DFT results

Task: estimate the transition-state theory on rev-vdW-DF2//r2SCAN+rVV10 (no better than guessing on published processes) result for the initial uptake of MoCl5 after the inhibitor p-toluidine (100 Pa; a layer with a one-molecule gap in each cell wherever it stays) on bare Mo(110) versus amorphous Si3N4 with 4.3 NH2 and 4.3 NH per nm² (precursor at 10 Pa) (remark: this method missed its lab check on sticking probabilities; first steps on ideal surfaces, not a film's selectivity; one patch of a glass that a learned potential made; the limits are for a further step that takes 1 s or no time; the slab has a lower form; this approach missed its lab check on selectivity; uptake on Mo(110) may be too high; uptake on Si3N4 may be too high).
Answer: lower bound on the base-10 logarithm of the uptake rate on Mo(110) relative to Si$_{3}$N$_{4}$ at 550 °C 0.4 and log10(uptake rate on Mo(110) / uptake rate on Si$_{3}$N$_{4}$) at 550 °C, upper limit 1.4